{"formula": "trigonal KNaPuBr6", "sg": "P-31c", "xc": "r2SCAN+U", "net magnetization [T]": 0.14}
{"formula": "tetragonal Co2MnGe", "sg": "P4/mmm", "xc": "DFT (r2SCAN)", "net magnetization [T]": 1.26, "spin polarization P at the Fermi energy [%]": 100, "experiment": "Co2MnGe (Fm-3m): saturation magnetisation 1.307 T (bulk)"}
{"formula": "Hf2AuZn", "sg": "P4/mmm", "xc": "DFT (r2SCAN)", "net magnetization [T]": 0.19, "spin polarization P at the Fermi energy [%]": 8}
{"formula": "CeRh2", "sg": "Fd-3m", "xc": "DFT (r2SCAN)", "net magnetization [T]": 0.16, "spin polarization P at the Fermi energy [%]": 65}
{"formula": "trigonal SrYPuO6", "sg": "P-31c", "xc": "r2SCAN+U", "net magnetization [T]": 0.081}
{"formula": "triclinic Ag5Br5Cl2", "sg": "P-1", "xc": "r2SCAN+rVV10", "net magnetization [T]": 0.039, "spin polarization P at the Fermi energy [%]": -1}
{"formula": "orthorhombic LaNi10Si2", "sg": "Immm", "xc": "DFT (r2SCAN)", "net magnetization [T]": 0.11, "spin polarization P at the Fermi energy [%]": -37}
{"formula": "monoclinic ZrMn6Fe6", "sg": "Cm", "xc": "DFT (r2SCAN)", "net magnetization [T]": 1.28, "spin polarization P at the Fermi energy [%]": -8}